When TiZr₂Pb₃O₉ (No. 6) (+1% biaxial strain in the (001) plane) is calculated with DFT (PBEsol), the volume is 14.0 Å3/atom.